Calculated properties

| Crystal | Symmetry | Case | Method | Remark | Result | observed |
|---|---|---|---|---|---|---|
| tetragonal CdGa2SnAs4 | I-42m | - | r2SCAN meta-GGA | - | highest Γ-point phonon frequency of the simulation cell 244.5 cm⁻¹ | - |
| zircon-type YAsO4 | I41/amd | - | DFT (PBEsol) | - | E_f -2.48 eV/atom | - |
| hexagonal Ni3In2Ag | P6/mmm | - | SG4 | - | mean atomic volume 16.4 Å³ per atom | - |
| orthorhombic CsAlSeS | Ama2 | uniaxial strain ε = +1% along [001] | r2SCAN meta-GGA | - | softest optical mode frequency at q = 0 (negative if unstable) 28.26 cm⁻¹; ε∞ (isotropic average) 3.164; long-wavelength index of refraction (isotropic average) 1.779 | - |
| antiperovskite Ca3SnO | Pm-3m | - | vdW-DF2 | - | softest optical mode frequency at q = 0 (negative if unstable) 103.1 cm⁻¹ | - |
| cubic Zr3TiO | Pm-3m | - | SCAN+rVV10 | - | mean atomic volume 17.8 Å³ per atom | - |
| tetragonal Cs2AsOF5 | I4mm | - | r2SCAN meta-GGA | - | mean atomic volume 20.5 Å³ per atom | - |
| cubic VPt3 | Pm-3m | uniaxial strain ε = -3% along [001] | GAM | - | softest optical mode frequency at q = 0 (negative if unstable) 121.6 cm⁻¹ | - |
| monoclinic GaAl2N2P | P2_1 | - | DFT-LDA | doubtful | mh* (harmonic average over directions) 0.530 m₀ | - |
| HfFeNiSi2 | I-4m2 | -2.4% uniaxial strain along [001], other dimensions held | HSE06 hybrid DFT | - | calculated electronic band gap 0.00 eV | - |
| HfZrB4 | Pmma | 2 + 2 superlattice | PET-MAD-S 1.6 (machine-learned potential) | - | mean atomic volume 10.0 Å³ per atom | - |
| cubic Lu2Sn2O7 (lutetium stannate) | Fd-3m | - | HSE06+BSE | - | refractive index at λ = 589 nm from the Bethe–Salpeter equation 2.095 | - |
| trigonal MgBe4CdTe6 | P3 | - | r2SCAN meta-GGA | - | total (electronic + ionic) dielectric constant 8.7 | - |
| monoclinic Ni2BiPO7 | Cm | at the lattice parameters of Ni2VPO7 | DFT (PBEsol) | - | maximum local spin moment 1.544 Bohr magnetons | - |
| AuZn2Ga | P4/mmm | - | vdW-DF3-opt1 | doubtful | mean Fermi speed 9.679 10⁵ m/s | - |
| cubic ZrRhBi | F-43m | +2% (001) biaxial strain, out-of-plane dimension fixed | r2SCAN meta-GGA | - | mean NN distance 2.811 Å; shortest Rh nearest-neighbour distance 2.811 Å; d_max from Rh to its first coordination shell 2.811 Å | - |
| Fe2AuC | C2/m | - | HSE12 | - | calculated electronic band gap 0.00 eV | - |
| tetragonal MgAl2GeN4 | I-42m | - | PET-MAD-S 1.6 (machine-learned potential) | - | Hill shear modulus 115.0 GPa; VRH-averaged elastic modulus E 285.4 GPa; C11 276.7 GPa; C12 127.3 GPa; C13 145.7 GPa; C33 259.9 GPa | - |
| rhombohedral MgCN2 (magnesium carbodiimide) | R-3m | biaxial ε∥ = -1%, (11-20) plane | HSE06 hybrid DFT | - | calculated electronic band gap 5.17 eV | - |
| tetragonal RbMgCsF4 | I4mm | - | SevenNet-l3i5 (machine-learned potential) | - | Hill shear modulus 17.16 GPa; VRH-averaged elastic modulus E 43.19 GPa; C11 65.76 GPa; C12 25.92 GPa; C13 16.85 GPa; C33 34.63 GPa | - |
| rhombohedral Y3Sc2Al2N7 | R-3m | - | r2SCAN meta-GGA | without LO-TO splitting | maximum zone-center phonon frequency (no LO-TO splitting) 683 cm⁻¹ | - |
| L10 CoPt | P4/mmm | +2% uniaxial strain along [001], other dimensions held | MEAM (force field) | - | ΔE vs. the undeformed cell 4.230 meV/atom; longitudinal stress in uniaxial tension (+) or compression (−) 4.952 GPa | - |
| cubic ZrSnNi4 | F-43m | at 2.5 GPa | PET-OMat-S (machine-learned potential) | - | mean atomic volume 13.6 Å³ per atom | - |
| wurtzite AlN | P63mc | - | mTASK | - | calculated smallest valence-to-conduction band gap at the same k-point 6.134 eV | band gap = 6.02 eV (298 K, direct) |